Simulation summary

BaSrCa2In4 (R-3m) by r2SCAN => wavelength (dip in reflectance) 520 nm, reflectance (dip in reflectance) 57 %
Zr2PtCu (P21/m) by r2SCAN => wavelength (dip in reflectance) 460 nm, reflectance (dip in reflectance) 41 %
MgZrIn2 (I4/mmm) by r2SCAN => wavelength (dip in reflectance) 480 nm, reflectance (dip in reflectance) 49 %
Cu8SnS8 (P-4m2) by r2SCAN => wavelength (dip in reflectance) 620 nm, reflectance (dip in reflectance) 11 %
EuRu2P2 (I4/mmm) by r2SCAN => wavelength (dip in reflectance) 520 nm, reflectance (dip in reflectance) 41 %
BaZnAl (Cmcm) by r2SCAN+rVV10 => wavelength (dip in reflectance) 520 nm, reflectance (dip in reflectance) 48 %
MnFe2NiN (P4/mmm) by r2SCAN => wavelength (dip in reflectance) 660 nm, reflectance (dip in reflectance) 45 %
La3Ge3Si (Imm2) by r2SCAN => wavelength (dip in reflectance) 520 nm, reflectance (dip in reflectance) 40 %
YNiSb2 (P4/nmm) by r2SCAN => wavelength (dip in reflectance) 570 nm, reflectance (dip in reflectance) 42 %
La3CoIn (Pm-3m) by r2SCAN => wavelength (dip in reflectance) 400 nm, reflectance (dip in reflectance) 45 %
Mg3Rh3Ge (R-3m) by r2SCAN => wavelength (dip in reflectance) 700 nm, reflectance (dip in reflectance) 54 %
La2Rh3CuGa4 (P-4m2) by r2SCAN => wavelength (dip in reflectance) 640 nm, reflectance (dip in reflectance) 55 %
La3CuAu2 (Cmmm) by r2SCAN => wavelength (dip in reflectance) 740 nm, reflectance (dip in reflectance) 53 %
ordered Mg0.25Zn0.75Ni (P4/mmm) by r2SCAN => wavelength (dip in reflectance) 400 nm, reflectance (dip in reflectance) 32 %
CaMgAuIn (C2/m) by r2SCAN => wavelength (dip in reflectance) 660 nm, reflectance (dip in reflectance) 57 %
Sr2GaSi2 (C2/m) by r2SCAN => wavelength (dip in reflectance) 700 nm, reflectance (dip in reflectance) 34 %
β-dimolybdenum nitride by r2SCAN => wavelength (dip in reflectance) 650 nm, reflectance (dip in reflectance) 53 %
Ti3Ta2Mn3 (Immm) by r2SCAN => wavelength (dip in reflectance) 460 nm, reflectance (dip in reflectance) 47 %
CaMg2AgAu4 (R-3m) by r2SCAN => wavelength (dip in reflectance) 700 nm, reflectance (dip in reflectance) 73 %
MgPdPtIn (F-43m) by r2SCAN => wavelength (dip in reflectance) 440 nm, reflectance (dip in reflectance) 33 %
Y4IrSeS2 (P2/m) by r2SCAN => wavelength (dip in reflectance) 650 nm, reflectance (dip in reflectance) 19 %
La2B3Cl (P-6m2) by r2SCAN => wavelength (dip in reflectance) 500 nm, reflectance (dip in reflectance) 36 %
HfZrIr (Pnma) by r2SCAN => wavelength (dip in reflectance) 430 nm, reflectance (dip in reflectance) 42 %
LaW4O12 (Im-3m) by r2SCAN+U => wavelength (dip in reflectance) 500 nm, reflectance (dip in reflectance) 1 %
Y2CuSe (Cmcm) by r2SCAN => wavelength (dip in reflectance) 440 nm, reflectance (dip in reflectance) 25 %
ordered Ta0.9375Nb0.0625 (Cmmm) by r2SCAN => wavelength (dip in reflectance) 560 nm, reflectance (dip in reflectance) 34 %
CaNbRu2 (P4/mmm) by r2SCAN => wavelength (dip in reflectance) 420 nm, reflectance (dip in reflectance) 45 %
V6MoIr (Amm2) by r2SCAN => wavelength (dip in reflectance) 460 nm, reflectance (dip in reflectance) 55 %
Sr2AuGa3Al4 (P-4m2) by r2SCAN => wavelength (dip in reflectance) 720 nm, reflectance (dip in reflectance) 50 %
HfSnS2 (R-3m) by r2SCAN => wavelength (dip in reflectance) 470 nm, reflectance (dip in reflectance) 26 %
Ba2LaPtO6 (Fm-3m) by r2SCAN => wavelength (dip in reflectance) 660 nm, reflectance (dip in reflectance) 10 %
YAg6Ge2 (P4/mmm) by r2SCAN => wavelength (dip in reflectance) 420 nm, reflectance (dip in reflectance) 40 %